With RPBE on rescaled rev-vdW-DF2 geometries, we obtain for In_Cu in Cu(110) (site depth 2.5 Å) (remark: the same calculation in rev-vdW-DF2 missed its lab check on pure metals) a substitution energy E_sub with InH₃ gas minus 3/2 H₂ as the In reservoir and solid Cu as the Cu reservoir of -1.31 eV and an impurity segregation energy, E(this site) − E(same site type 3.7 Å deep) of 0.02 eV.

With ωB97M-V/SMD//B3LYP-D4, we obtain for the wet-etch step in which aqueous F⁻ breaks the Ge-Si bond of the SiGe cluster model GeF₃-SiH₃ (3 added explicit waters, c(etchant) = 1 mol/L, along the associative path) (remark: this method missed its lab check; no saddle was found, so a constrained structure stands in for it; in ωB97M-V/SMD it lies below a neighboring minimum, so is no barrier from that side) a Gibbs free energy change at 25 °C from the separated reactants to transition state 1 (Ge-F bond-forming step) of 34.0 kJ mol⁻¹.